Calculated properties

Task: estimate the TASK result for defect chalcopyrite HgGa2S4 (I-4).
Answer: calculated Eg^dir − Eg (TASK) 0.00 eV

Q: What does TASK give for trigonal InSiO3 (P-31m, No. 162)?
A: The calculated Eg^dir − Eg (TASK) is 0.00 eV.

Task: estimate the TASK result for trigonal samarium oxysulfide (Sm2O2S) (P-3m1, No. 164) (remark: 4f levels left out).
Answer: calculated Eg^dir − Eg (TASK) 0.68 eV

Task: estimate the TASK result for tetragonal BaAg2O2 (I41/amd, No. 141).
Answer: calculated Eg^dir − Eg (TASK) 0.00 eV

Q: What does TASK give for rhombohedral AgRhS2 (R-3m, No. 166)?
A: The calculated Eg^dir − Eg (TASK) is 0.23 eV.

Task: estimate the TASK result for rhombohedral tristrontium diarsenate (Sr3(AsO4)2) (R-3m, No. 166).
Answer: calculated Eg^dir − Eg (TASK) 0.07 eV

Q: What does TASK give for cubic ordered Mg0.75Hg0.25Te (P-43m, No. 215)?
A: The calculated Eg^dir − Eg (TASK) is 0.03 eV.

Task: estimate the TASK result for Ca3AsP2 (P-62m).
Answer: calculated Eg^dir − Eg (TASK) 1.06 eV